Calculated properties

Compound & Space group & Method & B$_0$ [GPa] \\
\hline
Li$_2$Ba$_2$HfS$_5$ & C2/m, #12 & r2SCAN & 46 \\
Ba$_2$TiO$_4$ (barium orthotitanate) & P2$_1$/c, #14 & PBEsol & 71 \\
Dy4HgSe2 & I4/mmm & r2SCAN+rVV10 & 71 \\
Ni$_5$Ga$_6$ & P$\bar{3}$m1, #164 & r2SCAN & 158 \\